Simulation summary

formula  case  functional  remark  zinc-67 quadrupolar coupling C_Q [MHz]  EFG asymmetry parameter η
In-Ga-Zn oxide (amorphous, 1:3:2 metal atomic ratio)  Zn atom (bonded to 5 O at 1.93 to 2.47 Å), no defects, quench #3  r²SCAN  such values missed their lab check; a learned potential made the glass  21.7  0.20
In-Ga-Zn oxide (amorphous, 1:1:4 metal atomic ratio)  Zn atom (with a share of the trapped electrons; neighbours O at 1.92 and 1.99 Å; nearest metal In at 2.63 Å; 1.77 Å from the defect) at an O vacancy holding one H (charge -1; as H on metal; the missing O was bonded to 1 In and 3 Zn; nearest metals Zn at 1.6 Å, Zn at 1.8 Å, In at 2.0 Å, Zn at 2.1 Å and Zn at 3.5 Å)  r²SCAN  such values missed their lab check; a learned potential made the glass; it may ionize in a larger cell; metals trap two of the electrons, and in HSE06 such forms are almost never as stable as charge +1  43.6  0.42